DFT results

Task: estimate the r²SCAN result for LaCo3Si2 [P6/mmm, hexagonal].
Answer: plasma frequency 4.10 eV, vF,rms 5.47 ×10⁵ m/s, electrical resistivity times electron MFP 16.4 ×10⁻¹⁶ Ω m², smallest intraband plasma frequency 2.49 eV, plasma frequency along the direction where it is highest 6.17 eV and resistivity scaling figure of merit ρλ for the best axis 7.64 ×10⁻¹⁶ Ω m²

Task: estimate the r²SCAN result for Hf6NiSn2 [P-62m].
Answer: plasma frequency 4.13 eV, vF,rms 4.62 ×10⁵ m/s, electrical resistivity times electron MFP 13.6 ×10⁻¹⁶ Ω m², smallest intraband plasma frequency 1.95 eV, plasma frequency along the direction where it is highest 6.60 eV and resistivity scaling figure of merit ρλ for the best axis 5.48 ×10⁻¹⁶ Ω m²

Task: estimate the r²SCAN result for Cu4SnGe [Cmcm, orthorhombic].
Answer: plasma frequency 6.54 eV, vF,rms 8.69 ×10⁵ m/s, electrical resistivity times electron MFP 10.5 ×10⁻¹⁶ Ω m², smallest intraband plasma frequency 5.44 eV, plasma frequency along the direction where it is highest 7.33 eV and resistivity scaling figure of merit ρλ for the best axis 8.80 ×10⁻¹⁶ Ω m²

Task: estimate the r²SCAN result for Mg4Ir7P6 [Im-3m, cubic].
Answer: plasma frequency 2.64 eV, vF,rms 3.98 ×10⁵ m/s and electrical resistivity times electron MFP 30.8 ×10⁻¹⁶ Ω m²

Task: estimate the r²SCAN result for Ti10Ge3Si3 [P-62m, hexagonal].
Answer: plasma frequency 2.41 eV, vF,rms 2.68 ×10⁵ m/s, electrical resistivity times electron MFP 23.6 ×10⁻¹⁶ Ω m², smallest intraband plasma frequency 2.14 eV, plasma frequency along the direction where it is highest 2.86 eV and resistivity scaling figure of merit ρλ for the best axis 17.9 ×10⁻¹⁶ Ω m²

Q: What does r²SCAN give for MoRhPt6 [C2/m, monoclinic]?
A: The plasma frequency is 3.49 eV, the vF,rms is 3.07 ×10⁵ m/s, the electrical resistivity times electron MFP is 13.7 ×10⁻¹⁶ Ω m², the smallest intraband plasma frequency is 3.29 eV, the plasma frequency along the direction where it is highest is 3.68 eV and the resistivity scaling figure of merit ρλ for the best axis is 11.8 ×10⁻¹⁶ Ω m².

Task: estimate the r²SCAN result for Mo2CuGa5 [P-4m2, tetragonal].
Answer: plasma frequency 1.11 eV, vF,rms 2.25 ×10⁵ m/s, electrical resistivity times electron MFP 117 ×10⁻¹⁶ Ω m², smallest intraband plasma frequency 0.68 eV, plasma frequency along the direction where it is highest 1.66 eV and resistivity scaling figure of merit ρλ for the best axis 58.8 ×10⁻¹⁶ Ω m²

Q: What does r²SCAN give for GdCo2Si2 [I4/mmm, tetragonal]?
A: The plasma frequency is 3.15 eV, the vF,rms is 3.60 ×10⁵ m/s, the electrical resistivity times electron MFP is 20.1 ×10⁻¹⁶ Ω m², the smallest intraband plasma frequency is 3.10 eV, the plasma frequency along the direction where it is highest is 3.17 eV and the resistivity scaling figure of merit ρλ for the best axis is 19.2 ×10⁻¹⁶ Ω m².

Q: What does r²SCAN give for Ta6MnAl6 [R-3m]?
A: The plasma frequency is 2.21 eV, the vF,rms is 2.92 ×10⁵ m/s, the electrical resistivity times electron MFP is 31.5 ×10⁻¹⁶ Ω m², the smallest intraband plasma frequency is 1.77 eV, the plasma frequency along the direction where it is highest is 2.40 eV and the resistivity scaling figure of merit ρλ for the best axis is 26.9 ×10⁻¹⁶ Ω m².

Q: What does r²SCAN give for LaPd2ZnAl [P4/nmm, tetragonal]?
A: The plasma frequency is 4.58 eV, the vF,rms is 5.28 ×10⁵ m/s, the electrical resistivity times electron MFP is 13.1 ×10⁻¹⁶ Ω m², the smallest intraband plasma frequency is 3.56 eV, the plasma frequency along the direction where it is highest is 5.02 eV and the resistivity scaling figure of merit ρλ for the best axis is 10.7 ×10⁻¹⁶ Ω m².

Q: What does r²SCAN give for La2CuHfS5 [Cmc2_1, orthorhombic]?
A: The plasma frequency is 2.20 eV, the vF,rms is 4.62 ×10⁵ m/s, the electrical resistivity times electron MFP is 51.4 ×10⁻¹⁶ Ω m², the smallest intraband plasma frequency is 0.57 eV, the plasma frequency along the direction where it is highest is 3.31 eV and the resistivity scaling figure of merit ρλ for the best axis is 24.7 ×10⁻¹⁶ Ω m².

Task: estimate the r²SCAN result for Hf8Pd3Cu [P4/mmm, tetragonal].
Answer: plasma frequency 3.75 eV, vF,rms 4.21 ×10⁵ m/s, electrical resistivity times electron MFP 16.2 ×10⁻¹⁶ Ω m², smallest intraband plasma frequency 2.51 eV, plasma frequency along the direction where it is highest 4.23 eV and resistivity scaling figure of merit ρλ for the best axis 12.9 ×10⁻¹⁶ Ω m²

Task: estimate the r²SCAN result for Ca2Au7Zn12 [P-3, trigonal].
Answer: plasma frequency 5.07 eV, vF,rms 7.51 ×10⁵ m/s, electrical resistivity times electron MFP 15.3 ×10⁻¹⁶ Ω m², smallest intraband plasma frequency 4.54 eV, plasma frequency along the direction where it is highest 6.00 eV and resistivity scaling figure of merit ρλ for the best axis 11.1 ×10⁻¹⁶ Ω m²

Task: estimate the r²SCAN result for TiPtAuAl [F-43m, cubic].
Answer: plasma frequency 4.60 eV, vF,rms 4.70 ×10⁵ m/s and electrical resistivity times electron MFP 11.4 ×10⁻¹⁶ Ω m²

Task: estimate the r²SCAN result for Zn2InAs2 [P-3m1, trigonal].
Answer: plasma frequency 4.41 eV, vF,rms 8.18 ×10⁵ m/s, electrical resistivity times electron MFP 22.2 ×10⁻¹⁶ Ω m², smallest intraband plasma frequency 4.16 eV, plasma frequency along the direction where it is highest 4.54 eV and resistivity scaling figure of merit ρλ for the best axis 21.5 ×10⁻¹⁶ Ω m²

Task: estimate the r²SCAN result for Nb2Se3 [C2/m, monoclinic].
Answer: plasma frequency 1.67 eV, vF,rms 2.47 ×10⁵ m/s, electrical resistivity times electron MFP 48.1 ×10⁻¹⁶ Ω m², smallest intraband plasma frequency 1.19 eV, plasma frequency along the direction where it is highest 1.93 eV and resistivity scaling figure of merit ρλ for the best axis 36.3 ×10⁻¹⁶ Ω m²

Task: estimate the r²SCAN result for Pd2Cu2As [C2/c, monoclinic].
Answer: plasma frequency 4.47 eV, vF,rms 5.66 ×10⁵ m/s, electrical resistivity times electron MFP 14.7 ×10⁻¹⁶ Ω m², smallest intraband plasma frequency 3.68 eV, plasma frequency along the direction where it is highest 4.98 eV and resistivity scaling figure of merit ρλ for the best axis 12.3 ×10⁻¹⁶ Ω m²

Task: estimate the r²SCAN result for Ni4Se3S [Pmn2_1, orthorhombic].
Answer: plasma frequency 2.00 eV, vF,rms 1.91 ×10⁵ m/s, electrical resistivity times electron MFP 25.8 ×10⁻¹⁶ Ω m², smallest intraband plasma frequency 1.49 eV, plasma frequency along the direction where it is highest 2.61 eV and resistivity scaling figure of merit ρλ for the best axis 16.8 ×10⁻¹⁶ Ω m²

Task: estimate the r²SCAN result for InSn4Bi [C2/m, monoclinic].
Answer: plasma frequency 5.69 eV, vF,rms 8.30 ×10⁵ m/s, electrical resistivity times electron MFP 13.6 ×10⁻¹⁶ Ω m², smallest intraband plasma frequency 5.47 eV, plasma frequency along the direction where it is highest 6.09 eV and resistivity scaling figure of merit ρλ for the best axis 11.8 ×10⁻¹⁶ Ω m²

Task: estimate the r²SCAN result for Nb3Pt4Al2 [C2/m, monoclinic].
Answer: plasma frequency 4.25 eV, vF,rms 5.60 ×10⁵ m/s, electrical resistivity times electron MFP 16.3 ×10⁻¹⁶ Ω m², smallest intraband plasma frequency 2.61 eV, plasma frequency along the direction where it is highest 6.34 eV and resistivity scaling figure of merit ρλ for the best axis 8.06 ×10⁻¹⁶ Ω m²

Q: What does r²SCAN give for Ca7Sn3O2 [Cmmm, orthorhombic]?
A: The plasma frequency is 1.89 eV, the vF,rms is 3.01 ×10⁵ m/s, the electrical resistivity times electron MFP is 45.2 ×10⁻¹⁶ Ω m², the smallest intraband plasma frequency is 1.25 eV, the plasma frequency along the direction where it is highest is 2.55 eV and the resistivity scaling figure of merit ρλ for the best axis is 22.9 ×10⁻¹⁶ Ω m².

Task: estimate the r²SCAN result for Cr2IrC [R3m, rhombohedral].
Answer: plasma frequency 3.81 eV, vF,rms 2.95 ×10⁵ m/s, electrical resistivity times electron MFP 10.9 ×10⁻¹⁶ Ω m², smallest intraband plasma frequency 2.59 eV, plasma frequency along the direction where it is highest 4.29 eV and resistivity scaling figure of merit ρλ for the best axis 9.06 ×10⁻¹⁶ Ω m²

Task: estimate the r²SCAN result for Fe2Sc3B2N3 [I4/mmm, tetragonal].
Answer: plasma frequency 3.04 eV, vF,rms 3.89 ×10⁵ m/s, electrical resistivity times electron MFP 22.6 ×10⁻¹⁶ Ω m², smallest intraband plasma frequency 2.25 eV, plasma frequency along the direction where it is highest 3.37 eV and resistivity scaling figure of merit ρλ for the best axis 18.5 ×10⁻¹⁶ Ω m²

Q: What does r²SCAN give for La3Pt8Ge3 [C2/m]?
A: The plasma frequency is 3.13 eV, the vF,rms is 4.24 ×10⁵ m/s, the electrical resistivity times electron MFP is 23.0 ×10⁻¹⁶ Ω m², the smallest intraband plasma frequency is 2.56 eV, the plasma frequency along the direction where it is highest is 3.75 eV and the resistivity scaling figure of merit ρλ for the best axis is 16.9 ×10⁻¹⁶ Ω m².